First-principles data

scheelite-type LaAsO4 was studied in rev-vdW-DF2, where its computed band gap equals 3.88 eV.
Within optB86b-vdW, In5Si (P2/m, monoclinic) is found to have a density of states within about 0.4 eV of the Fermi level of 0.491 states/eV per atom.
Within r2SCAN, Zn2HgMgS4 (P3m1, trigonal) (remark: without LO-TO splitting) is found to have a top optical phonon of 380 cm⁻¹.
Within PBEsol, Ge6STe5 (P-3m1, trigonal) is found to have a shear modulus (Hill average) of 44.10 GPa, a Young's modulus (Hill average) of 105.3 GPa, an elastic constant C11 of 111.4 GPa, an elastic constant C12 of 23.42 GPa, an elastic constant C13 of 38.15 GPa and an elastic constant C33 of 94.25 GPa.
Within PBEsol, Pd2AlSn3 (Pn-3m) is found to have a shear modulus (Hill average) of 27.84 GPa, a Young's modulus (Hill average) of 76.31 GPa, a highest zone-centre vibration of the computed cell of 193.8 cm⁻¹, a Poisson's ratio (Hill average) of 0.370, a longitudinal speed of sound in a polycrystal of 4.144 km/s and a transverse speed of sound in a polycrystal of 1.880 km/s.
Within PBEsol, half-Heusler NiYSb (-3.6% (001) biaxial strain) (remark: without LO-TO splitting) is found to have a top optical phonon of 232 cm⁻¹.
Within LDA, PtNb3Ta (Cmmm, orthorhombic) is found to have a density of states within about 0.4 eV of the Fermi level of 1.045 states/eV per atom.
Within PBEsol, SrLa2TiO6 (R-3) is found to have an energy of formation of -3.25 eV per atom.